Simulation summary

According to r2SCAN meta-GGA, Be2SnGeSb4 (I-4) has a volumetric mass density of 5.40 g/cm^3, an energy above the lowest-energy combination of other phases of 14 meV atom⁻¹ and a cohesive energy per atom of 3.12 eV per atom.
According to r2SCAN+U, K2NiF4-type Pr₂NiO₄ has a volumetric mass density of 7.29 g/cm^3 and an energy above the lowest-energy combination of other phases of 21 meV atom⁻¹.
According to r2SCAN+rVV10, CuHg₂BSe₄ (I4̄, tetragonal) has a volumetric mass density of 7.44 g/cm^3, an energy above the lowest-energy combination of other phases of 38 meV atom⁻¹ and a cohesive energy per atom of 3.04 eV per atom.
At the r2SCAN meta-GGA level, Pr2Ir3Al9 (Cmcm) shows a volumetric mass density of 7.59 g/cm^3, an energy above the lowest-energy combination of other phases of -114 meV atom⁻¹ and a density of states at the Fermi level of 0.33 per eV per atom.